Computed values

F-terminated m-HfO<sub>2</sub>(-111) (18.3 F nm⁻²), N atom (bonded to 2 C and Hf, and to Hf of the surface) of intact adsorbed HfCp(NMe2)3, surface coverage 0.76 nm⁻² by PBEsol ΔSCF on r2SCAN+rVV10 geometries (remark: not checked against measurements; the surface is metastable, as it has a lower form; a bond of the surface opens) -> core-level N 1s binding-energy shift relative to N bonded to 2 C and Hf in gaseous HfCp(NMe2)3, a mean over 3 such atoms 2.74 eV